Computed values

With VASP (PBE), we obtain for Sb in a dilute Ag–Sb alloy at 400 °C and −1.5 GPa (remark: positive pressure is hydrostatic tension) a relaxation volume of the impurity atom of 7.69 Å3, a frequency prefactor of 1.93 THz, an E_a for solute diffusion of 1.37 eV and a log₁₀[D_solute/(cm² s⁻¹)] of -12.20.